DFT (r2SCAN) predicts that rhombohedral RuRaF6 in #166 has a V/N of 15.4 Å³ per atom.